Computed values

Formula; Symmetry; Case; Functional; Result
TaZrK₂N₆; I4/mmm; -; rMS-RPBEl; near-Fermi-level density of states (DOS, window half-width ≈ 0.4 eV) 1.001 states/eV per atom
FeNb₂Ta₃; Cmmm; alternating spin-up and spin-down (010) planes; HSE06; "near-Fermi-level density of states (DOS, window half-width ≈ 0.4 eV) 0.875 states/eV per atom; max. atomic spin moment ms 2.820 μB"
Y4CSeS; Imma; -; WC; near-Fermi-level density of states (DOS, window half-width ≈ 0.4 eV) 0.563 states/eV per atom
YRu3AlSn; P63/mmc; +2.4% biaxial strain in the (0001) plane; PBEsol; "near-Fermi-level density of states (DOS, window half-width ≈ 0.4 eV) 1.113 states/eV per atom; elastic strain energy 14.79 meV per atom; mean biaxial stress (tension positive) 5.520 GPa"
Ga₄Au₄Se₇Te; P3m1; lattice fixed to that of In₄Ga₄Se₇Te; r2SCAN+D3(BJ); near-Fermi-level density of states (DOS, window half-width ≈ 0.4 eV) 0.544 states/eV per atom
Fe₃W₂P; P6₃/mmc; -; GAM; "near-Fermi-level density of states (DOS, window half-width ≈ 0.4 eV) 0.877 states/eV per atom; spin polarization around the Fermi energy -21.24 %; max. atomic spin moment ms 2.157 μB"
Al₂NbZr₃C₂; P3̄m1; P3̄m1 atomic arrangement with 17% mixed pairs; PBEsol; "near-Fermi-level density of states (DOS, window half-width ≈ 0.4 eV) 0.405 states/eV per atom; ΔE vs. P3m1 order -0.048 meV per atom"
Al₄CoNb₂; Cm; FM state; HSEsol; "near-Fermi-level density of states (DOS, window half-width ≈ 0.4 eV) 0.252 states/eV per atom; spin polarization around the Fermi energy -1.28 %; max. atomic spin moment ms 1.824 μB"
Au₆PdHf; C2/m; C2/m atomic arrangement with 50% mixed pairs; HSE06; near-Fermi-level density of states (DOS, window half-width ≈ 0.4 eV) 0.334 states/eV per atom
CrTi₂CN₂; Fmm2; -; r2SCAN; "near-Fermi-level density of states (DOS, window half-width ≈ 0.4 eV) 0.277 states/eV per atom; max. atomic spin moment ms 2.291 μB"
Pt₂CoRh₂₁; Immm; -; PBEsol; "near-Fermi-level density of states (DOS, window half-width ≈ 0.4 eV) 1.393 states/eV per atom; spin polarization around the Fermi energy 2.11 %; max. atomic spin moment ms 1.784 μB"
Zr₂Mo₂S₅Te₃; P3m1; lattice fixed to that of Mo₂W₂S₅Te₃; HSE06; "near-Fermi-level density of states (DOS, window half-width ≈ 0.4 eV) 0.237 states/eV per atom; spin polarization around the Fermi energy 23.52 %; max. atomic spin moment ms 0.359 μB"